DFT results

interstitial N in the subsurface of Si-terminated NbSi2(10-12), N coverage 4.9 atoms/nm² (5 per cell), most weakly bound atom at its most stable site 2.15–4.3 Å below the surface, the rest staying adsorbed by rev-vdW-DF2 → N z-coordinate relative to the top atoms of the clean slab (positive towards vacuum) -2.64 Å, N–Si NN distance 1.73 Å, N–Nb NN distance 2.06 Å, r(N···N) to the closest other N in the layer 3.11 Å, Bader charge of the nitrogen atom -2.08 e
amorphous Ga-Zn-O with Ga:Zn = 5:1, O atom (bonded to 2 Ga and 1 Zn; 2.77 Å from the defect) at interstitial H (charge +1; as a hydroxyl; nearest metals Ga at 2.5 Å, Ga at 2.6 Å, Ga at 2.6 Å, Ga at 2.7 Å and Ga at 3.3 Å) by LAK on r2SCAN geometries (remark: such values missed their lab check; a learned potential made the glass; includes a lasting rearrangement of the glass) → oxygen-17 quadrupolar coupling C_Q -3.30 MHz